Calculated properties

We ran LAK with a full core hole on r2SCAN geometries on an O atom (neighbours In at 2.05 Å (which has 5 O), In at 2.10 Å (5 O), In at 2.11 Å (6 O)) in amorphous In-Ga-Zn-O (In:Ga:Zn = 10:1:1) (quenched, defect-free, sample ID 5, 1 eV broadening applied, energy calibrant: measured ZnO peak) (remark: not checked against measurements; a learned potential made the glass) and found that its oxygen K-edge photoabsorption cross section at peak 1 of 4 is 0.90 Mb, its cross section at the 2nd of 4 maxima in the O K-edge NEXAFS is 0.74 Mb, its absolute height of the 3rd of 4 oxygen K-edge absorption peaks is 0.57 Mb and its σ_abs at the 4th of 4 O K-edge maxima is 0.28 Mb.
We ran r2SCAN ΔSCF on HSE06 geometries on an N atom (bonded to 3 Si at 1.72 to 1.77 Å; 3.8 Å from the defect's centre; 1.7 Å into the amorphous Si4O5N2 from the interface) at a Si dangling bond (backed by three Si, a model of the Pb1 centre) with added O (charge +1; 0.5 Å into the Si from the interface) in a stack of Si₄O₅N₂ film on the Si(001) substrate (remark: atoms' shifts narrowly missed their lab check; one small model of the interface) and found that its defect-induced shift in the N 1s binding energy of the same atom is 0.77 eV.
When BCl₃/GaN(10-10)-(NH₂,H) with one NH₂ on every top Ga and one H on every top N (molecularly adsorbed at 1.01 per nm²) is calculated with r2SCAN+rVV10, the shortest B_ads–N_surf bond distance is 1.57 Å, the shortest N-H···Cl hydrogen bond length, from surface H to acceptor Cl is 2.41 Å and the largest change in boron-chlorine bond length on adsorption is 0.137 Å.
We ran PBE0-D3(BJ)//ωB97X-D3(BJ) on the gas-phase dissociative ionization e⁻ + SeMe(tBu) → Se(tBu)⁺ + CH3 + 2 e⁻ (remark: not checked against measurements) and found that its minimum energy thermochemically required for the reaction at 0 K is 10.94 eV.
When the second intermediate in the aqueous cleavage of the Si-Si bond of Si(SiH3)2F-SiH3 (a cluster model of silicon) by F⁻ with NH4⁺ (3 further explicit waters, etchant at 1 mol/L, its parts already together, associative path; at this point: with the bond broken and a new group on the center) is calculated with ωB97M-V/SMD//B3LYP-D4, the partial charge on the central Si from IAO population analysis is 1.14 e and the intrinsic atomic orbital (IAO) charge of the departing silicon is -0.28 e.
We ran LC-ωPBE-D3(BJ)/SMD//B3LYP-D4 on the breaking of the Sc-N bond in a cluster model of ScN, Sc(OH)F(H₂O)-NHSc(OH)₂(H₂O), on reaction with H₃PO₄ in the aqueous phase (explicit solvation by 3 extra H2O, etchant conc. 1 M, alternate mechanism to the lowest found, via initial addition of the new ligand to the metal) (remark: this method missed its lab check; the metal has fewer neighbors than in many solids, so may react far more easily than its film; the metal may hold too few waters; ωB97M-V's barriers on metals are below measured ones; forms with a further bridge, which can be much lower, were left out) and found that its activation free energy at 25 °C (largest rise from the reactants or any earlier minimum) is 56.9 kJ/mol.
When the reaction 1/2 N2(g) → N(surface) on initially bare Rh(100), after adsorbing 13.9 N per nm² (1.15 nm² cell) is calculated with r2SCAN+rVV10 (remark: this method missed its lab check; a rebuilt layer, which a real surface needn't reach; its electronic state is in doubt; r2SCAN+rVV10's magnetism here may be an artefact), the average reaction energy from zero to this coverage is 0.04 eV and the mean energy change of the reaction on going from 10.5 nm⁻² to this coverage is 0.73 eV.
We ran r2SCAN on an O atom (bonded to 1 In, 2 Ga and 1 Zn; 3.15 Å from the defect) at interstitial H (charge -1; as H on metal; nearest metals In at 1.8 Å, In at 2.1 Å, In at 2.8 Å, Ga at 3.1 Å and In at 3.2 Å) in amorphous In-Ga-Zn-O (In:Ga:Zn = 2:1:1) (remark: not checked against measurements; a learned potential made the glass; usually not the lowest form at this charge; without the cell's charged background, about 0.2 eV higher per unit of positive charge; with the core hole its sign may differ) and found that its O 1s binding energy shift in the initial-state approximation, relative to the O mean in the pristine film is 0.54 eV and its initial-state oxygen 1s core-electron binding energy minus that of the same atom without the defect is -0.08 eV.
When OH(ads) on Ir(111) with an initial EtCp coverage of 1.2 per nm² (supercell area of 1.61 nm²) is calculated with r2SCAN+rVV10//rev-vdW-DF2 (remark: the same calculation in rev-vdW-DF2 missed its lab check on clean surfaces), the ΔEf [H₂O(g)/H₂(g) reference] is 0.06 eV.
When gaseous BMe2(OSiH3) (name: dimethyl(siloxy)borane) is calculated with binary-encounter-Bethe (BEB) theory on G0W0 levels//ωB97X-D3(BJ) (remark: this method missed its lab check), the σ_max (total electron-impact ionization) is 13.9 Å².
When N incorporated on the O sublattice complexed with a vacant In site in c-In₂O₃ (charge 0, spin 1, on the In site with 6 O at a mean 2.19 Å, about C1 symmetry, nucleus: In with 5 O at 2.13 to 2.17 Å and 1 N at 2.50 Å, 2.5 Å from the atom with the most spin) is calculated with DD-PBE0 on HSE06 geometries (remark: the isotropic part lacks core polarization), the indium-115 isotropic HFC constant is 73.2 MHz and the anisotropic ¹¹⁵In hyperfine interaction constant b (A∥ = a + 2b) is 9.77 MHz.
When interstitial O near the SiO₂/4H-SiC interfaces on both polar faces (0.3 Å from interface 1 into the 4H-SiC, Si-face (0001) 4H-SiC in contact with SiO₂, 1×C + 1×Si bonds for Q = 0, 4×Si bonds for Q = -2) is calculated with TASK (remark: one site in one model; a metastable level in HSE06; its depth differs with its charge; the same calculation in HSE06 missed its lab check), the -1/-2 CTL referenced to the 4H-SiC VBM is 0.74 eV.
When a top Sc atom (originally bonded to 5 F) carrying 2 THF on ScF₃(100), fivefold site (1.62 nm² supercell) is calculated with r2SCAN+rVV10 (remark: a state may be metastable; includes a rearrangement of the surface), the Bader charge of the Sc atom is 2.25 e, the total ligand charge from Bader analysis is 0.15 e, the Δz of the Sc atom (positive outward) is 0.17 Å, the shortest Sc-surface bond distance, d_min is 1.96 Å and the number of unbroken bonds between the Sc atom and the surface is 4.
When V_O + S near the interface of a-HfO₂ on a-InGaZn₄O₇ (distance from interface 1 into the amorphous InGaZn₄O₇: 0.6 Å) is calculated with HISS (remark: one site in one model; the passivant doesn't stay bonded at the defect; includes a wider rearrangement of the stack; an unsure charge correction; the same calculation in HSE06 missed its lab check), the +6/+4 CTL referenced to the VBM of amorphous InGaZn₄O₇ is 2.29 eV.
When an O atom (bonded to 3 Ga and 1 Zn; 3.66 Å from the defect) at an O vacancy with one H 2.4 Å away (charge -1; as H on metal; the missing O was bonded to 3 Ga; the metals nearest to the vacant site are Ga at 1.5 Å, Ga at 1.7 Å, Ga at 2.1 Å, Ga at 3.1 Å and Zn at 3.4 Å) in non-crystalline Ga-Zn oxide of metal composition Ga:Zn = 5:1 is calculated with r2SCAN (remark: such values missed their lab check; a learned potential made the glass; metals trap two of the electrons; the sign means little, as η is near 1), the ¹⁷O QCC (C_Q) is 1.39 MHz and the quadrupole asymmetry parameter η is 0.98.
When an In atom (bonded to 5 O at 2.10 to 2.30 Å) in non-crystalline In-Ga oxide of metal composition In:Ga = 1:1 (undefected host, quenched structure no. 5) is calculated with r2SCAN with semicore states (remark: such values missed their lab check, which had only other elements; a learned potential made the glass), the ¹¹⁵In quadrupole coupling C_Q (eQV_zz/h) is 182 MHz.
We ran r2SCAN+rVV10 on polar orthorhombic (Pca21) ZrO2 with uncompensated vacancies on 3.12% of the O sites ((001) film at -2% biaxial strain, Zr32O62 cell, uniform polarization reversal with oxygen crossing the cation planes, through Pbcm) (remark: not checked against measurements) and found that its transition-state energy for polarization switching, relative to the initial polar state is 102.4 meV per formula unit, its relative energy of the reversed state (initial state = 0, dopants not redistributed) is 2.1 meV per formula unit and its Ps = ΔP/2 along the c axis is 63.3 μC/cm2.
We ran r2SCAN+rVV10//rev-vdW-DF2 on Si3H8 adsorbed on Si-terminated TaSi2(10-12) precovered with 7.9 CH3O per nm² (1.53 nm² cell) (remark: the same calculation in rev-vdW-DF2 missed its lab check on clean surfaces; the surface itself rearranges; the layer rearranges into a lower form than its reference; an adsorbed state may be short-lived; it may split as it lands; the layer has a lower arrangement that the search missed; the search may have missed a lower arrangement of the layer; may include a further rebuilding of the surface) and found that its E_ads (negative if bound) is -0.37 eV.
We ran PBEsol on r2SCAN geometries on vacancy-mediated migration of Bi in CMo (space group P-6m2, #187) (C-substitutional, in a pair with V_C, rich limits at Δμi = 0 or zero vacancy formation energy, whichever is reached first, without other compounds) (remark: the same calculation in r2SCAN missed its lab check; diffusion in real samples may be far faster) and found that its Q with thermal equilibrium vacancies (Mo-rich limit) is 4.93 eV and its Q with thermal equilibrium vacancies (C-rich limit) is 5.38 eV.
When interstitial H in non-crystalline In-Zn oxide of metal ratio In:Zn = 1:5 (EF − E_CBM = 0, Δμ = 0 with respect to ½H₂) is calculated with HSE06 (relaxed in HSE06) (remark: a learned potential made the glass; not checked against measurements; some of its traps are shallow in r2SCAN, and may ionise in a larger cell), the SD of E_form over sites (charge state -1) is 0.35 eV.
When the reaction SnH2* → SnH* + H* (decomposition of an adsorbed fragment; the group's H moves to a surface Ge atom that is bonded to its site) bridging neighbouring atoms of two dimers in one row (Si and Si) on otherwise adsorbate-free Si₀.₅Ge₀.₅(001) 2×1 surface, epitaxially strained to Si (−2.0%) (2.36 nm² supercell) is calculated with r2SCAN+rVV10 (remark: this method missed its lab check on barriers; a state with two lone dangling bonds may have a lower, spin-polarized form; one random arrangement of the alloy), the activation energy is 0.55 eV and the reverse activation energy is 0.74 eV.
When the reaction Sn(acnac)3* + F* → Sn vacancy + SnF(acnac)3(g) (acnac = 4-iminopent-2-en-2-olate) at a top Sn atom (originally bonded to 6 F) on SnF₄(001) (1.65 nm² supercell) is calculated with r2SCAN+rVV10 (remark: not checked against measurements; a state may be metastable), the E_des of the etch product is 5.14 eV.
We ran DD-PBE0 on HSE06 geometries on Zr on Hf's site next to a vacancy of O in HfO2 (space group Pca21) (charge -1, spin 1/2, on the O site with 4 Hf at a mean 2.18 Å, about C1 symmetry, nucleus: Zr with 6 O at 2.10 to 2.42 Å, part of the defect and with the most spin) (remark: hardly checked against measurements for such a metal; much of the isotropic part may be the PAW potential's error; the isotropic part is numerically unsure by about 3 MHz; the electron may be partly the host's own; the orbital term is left out, and may be large; the isotropic part lacks core polarization) and found that its ⁹¹Zr Fermi contact term A_iso is 50.5 MHz.
When the recoil ejection of Cl from the surface of (100) surface of molybdenum, initially bare, with 20.2 chlorine atoms added per square nanometer (Cl atom 2.27 Å below the topmost atom, with 1 Cl-Mo bond to the surface, recoil along the outward surface normal, 0.79 nm² cell, 0 K) is calculated with r2SCAN, the length of the Cl-Mo bond anchoring it to the surface prior to recoil is 2.31 Å, the q_Bader of the kicked Cl (before the kick) is -0.51 e and the mean Bader charge on the bonded Mo neighbors before the kick is 1.21 e.